Computed values

Rb₃GdV₂O₈ (rubidium gadolinium vanadium oxide) (space group P3̄m1) | r2SCAN shifted to the HSE06 gap | refractive index at 589 nm (across c) 1.85 | refractive index at 589 nm (along c) 1.90
Rb₂PbTe₃O₁₂ (space group R3̄m) | r2SCAN shifted to the HSE06 gap | refractive index at 589 nm (across c) 1.95 | refractive index at 589 nm (along c) 1.94
intermetallic RbScPb (space group P4/nmm) | r2SCAN shifted to the HSE06 gap | refractive index at 589 nm (across c) 3.72 | refractive index at 589 nm (along c) 3.00
CuGaBr₄ (copper gallium bromide) (space group P4̄2c) | r2SCAN+rVV10 shifted to the HSE06 gap | refractive index at 589 nm (across c) 1.99 | refractive index at 589 nm (along c) 2.03